Computed values

r2SCAN+rVV10 run on C12H8Br2MnN4 [Pnnm, No. 58] finished: Curie-Weiss temperature θCW = -21 K
r2SCAN run on Mg2Ag5Al3 [C2/m] finished: wavelength of the dip in reflectivity = 650 nm, reflectance at the local minimum of the reflection spectrum = 68 %
r2SCAN run on EuFe2Si2 [I4/mmm, No. 139] finished: total magnetic moment per atom = 0.00 μB per atom
r2SCAN run on Tl2Ra2Cu2HgO8 [I4mm, No. 107] finished: Cu spin moment magnitude (with SOC) = 0.50 Bohr magnetons